First-principles data

r2SCAN+DMFT at 600 K with no U on the anions, paramagnetic, at long wavelengths predicts that MnCrVO6 in P2_1 has a long-wavelength refractive index from DMFT of 2.93.
r2SCAN+DMFT at 600 K with no U on the anions, paramagnetic, at long wavelengths predicts that Ni3GeO6 in R3 (double counting: following, bands: r2scan, kelvin: 600, wavelength: 633) has a long-wavelength refractive index from DMFT of 3.02.
r2SCAN+DMFT at 600 K with no U on the anions, paramagnetic, at long wavelengths predicts that CrVO3 in R3c (double counting: following, bands: r2scan, kelvin: 600, wavelength: 633) has a long-wavelength refractive index from DMFT of 3.33.
r2SCAN+DMFT at 600 K with no U on the anions, paramagnetic, at long wavelengths gives HfV3O9 in Cc a long-wavelength refractive index from DMFT of 2.40.
r2SCAN+DMFT at 600 K with no U on the anions, paramagnetic, at long wavelengths gives TiTaO4 in Pc (double counting: following, bands: r2scan, kelvin: 600, wavelength: 633) a long-wavelength refractive index from DMFT of 2.43.
PBEsol+DMFT at 600 K with U = 5 eV and no U on the anions, paramagnetic, at long wavelengths gives hematite (diiron trioxide) (u: 5.0, double counting: following, bands: pbesol, kelvin: 600, wavelength: 633) a long-wavelength refractive index from DMFT of 2.17. When Fe2O3 (haematite, R-3c) is measured, the refractive index is 3 (at 589 nm, mean value).
r2SCAN+DMFT at 600 K with no U on the anions, paramagnetic, at long wavelengths predicts that Nb6V3O11 in P-3m1 (double counting: following, bands: r2scan, kelvin: 600, wavelength: 633) has a long-wavelength refractive index from DMFT of 3.31.
r2SCAN+DMFT at 600 K with no U on the anions, paramagnetic, at long wavelengths predicts that KMoO2 in R-3m (double counting: following, bands: r2scan, kelvin: 600, wavelength: 633) has a long-wavelength refractive index from DMFT of 2.39.
PBEsol+DMFT at 600 K with no U on the anions, paramagnetic, at long wavelengths gives CaPrMgFeO6 in P21 (double counting: following, bands: pbesol, kelvin: 600, wavelength: 633) a long-wavelength refractive index from DMFT of 2.65.
r2SCAN+DMFT at 600 K with no U on the anions, paramagnetic, at long wavelengths predicts that LiMnCrO4 in P4_122 (double counting: following, bands: r2scan, kelvin: 600, wavelength: 633) has a long-wavelength refractive index from DMFT of 2.29.
r2SCAN+DMFT at 600 K with no U on the anions, paramagnetic, at long wavelengths gives ZnNiMn2O6 in R3 (double counting: following, bands: r2scan, kelvin: 600, wavelength: 633) a long-wavelength refractive index from DMFT of 2.46.
r2SCAN+DMFT at 600 K with no U on the anions, paramagnetic, at long wavelengths gives trirutile Cr2WO6 (double counting: following, bands: r2scan, kelvin: 600, wavelength: 633) a long-wavelength refractive index from DMFT of 2.60.
PBEsol+DMFT at 600 K with no U on the anions, paramagnetic, at long wavelengths predicts that double perovskite bismuth nickel manganese oxide in P2_1/c (double counting: following, bands: pbesol, kelvin: 600, wavelength: 633) has a long-wavelength refractive index from DMFT of 2.88.
r2SCAN+DMFT at 600 K with no U on the anions, paramagnetic, at long wavelengths gives NbMoO4 in P2/c a long-wavelength refractive index from DMFT of 2.67.
PBEsol+DMFT at 600 K with no U on the anions, paramagnetic, at long wavelengths gives R-phase bismuth iron oxide (double counting: following, bands: pbesol, kelvin: 600, wavelength: 633) a long-wavelength refractive index from DMFT of 2.49. In experiments on BiFeO3 (rhombohedral perovskite, R3c), the refractive index is 2.6 (at 445 nm, 298 K, approximate peak value, sol-gel film on Si, trace Bi2Fe4O9, spectroscopic ellipsometry).
PBEsol+DMFT at 600 K with no U on the anions, paramagnetic, at long wavelengths gives Mn2O3 in R-3 (double counting: following, bands: pbesol, kelvin: 600, wavelength: 633) a long-wavelength refractive index from DMFT of 2.41. Experiment gives Mn2O3 (phase not stated) a refractive index of 2.35.